With r²SCAN, we obtain for CuBSe2 (C2/m) a resistivity × MFP, worst axis of 134 ×10⁻¹⁶ Ω m². With r²SCAN, we obtain for Cs2RbKF4 (P2/m) a F 2p electron count per atom (filled states) of 5.8 and a barycentre of the filled part of the F 2p band referenced to the valence band edge E_v of -0.44 eV.